Simulation summary

| Compound | Symmetry | Case | observed | Method | Remark | ΔH_f [eV atom⁻¹] |
|---|---|---|---|---|---|---|
| hexagonal CdO (cadmium(II) oxide) | #186 | - | CdO (monteponite, Fm-3m): formation enthalpy -61.7 kcal/mol (298 K) | DFT-PBEsol | - | -1.02 |
| monoclinic Pd2Ni2In2BiSb | #6 | - | - | PET-OMat-S (machine-learned potential) | - | -0.24 |
| trigonal GeAs4S7 | #164 | - | - | r²SCAN+rVV10 | - | -0.15 |
| Cr3Sn | Pm-3n | - | - | SOGGA | - | 0.18 |
| tetragonal CaLaFe4Ge4 | #123 | - | - | MS-PBEl | doubtful: it includes the strain energy of another functional's geometry | -0.39 |
| Ba2InAl | R3m | - | - | PET-OMat-S (machine-learned potential) | - | -0.25 |
| orthorhombic Ti3FeO6 | #36 | - | - | DFT-PBEsol | - | -2.64 |
| 1T-Sc2CCl2 | P-3m1 | - | - | PET-OMat-S+D3(BJ) (machine-learned potential) | - | -1.77 |
| tetragonal Ti5Cr3 | #123 | - | - | DFT-r2SCAN | - | 0.19 |
| rhombohedral Bi2Se3 (bismuth triselenide) | #166 | - | formation enthalpy -139.95 kJ/mol | DFT-PBEsol | - | 0.01 |
| Co3PtSe4S4 | C2/m | - | - | rVV10 | - | -0.36 |
| trigonal NbPt3Se6Te2 | #156 | - | - | MACE-MPA-0 (machine-learned potential) | doubtful: it includes the strain energy of another functional's geometry | -0.44 |
| Sr4SeTe3 | Cmmm | - | - | DFT (LDA) | - | -1.94 |
| hexagonal Zr2ScN | #194 | - | - | rMS-RPBEl | doubtful: it includes the strain energy of another functional's geometry | -0.82 |
| tetragonal NbMn2Fe | #123 | - | - | DFT-PBEsol | - | 0.07 |
| Sr2Zn4GeSi3 | P-4m2 | - | - | WC | - | -0.35 |
| monoclinic ordered PbS0.5Te0.5 | #12 | - | - | DFT-PBEsol | doubtful: it relaxed to a cell whose proportions differ from the given one's by over 8% | -0.44 |
| monoclinic BaAl2ZrO6 | #14 | - | - | DFT-r2SCAN | - | -3.36 |
| orthorhombic ordered Si1.5Ge0.5C | #21 | - | - | DFT-PBEsol | - | 0.22 |
| tetragonal NbRu5RhAl5 | #119 | - | - | DFT-PBEsol | - | -0.73 |
| BaAu2SnSeS3 | P1 | - | - | rMS-RPBEl | doubtful: it includes the strain energy of another functional's geometry | -0.67 |
| trigonal Cd3Mg2Cu2As4 | #164 | - | - | DFT-PBEsol | - | -0.10 |
| tetragonal Pr2HfN2S2 | #139 | - | - | MACE-MPA-0 (machine-learned potential) | - | -1.83 |
| trigonal InAl3As2P2 | #156 | - | - | revTPSS | doubtful: it includes the strain energy of another functional's geometry | -0.40 |
| orthorhombic GaAlB2As4 | #44 | - | - | DFT-HSE06 | - | -0.09 |
| Pt12In2AlGa | I4/mmm | - | - | SevenNet-l3i5 (machine-learned potential) | - | -0.49 |
| cubic Pb7SnSe8 | #225 | - | - | DFT-PBEsol | - | -0.52 |
| tetragonal InSc2Ni | #123 | - | - | DFT-r2SCAN | - | -0.53 |
| hexagonal Ba3Sb2P | #189 | - | - | DFT-r2SCAN | - | -1.22 |
| hexagonal Cs2AgAuSe2 | #187 | - | - | WC | - | -0.77 |
| rhombohedral VPt2S6 | #148 | spins ferromagnetic | - | r²SCAN+rVV10 | - | -0.63 |
| orthorhombic LuTiNO2 | #74 | - | - | DFT-r2SCAN | - | -2.87 |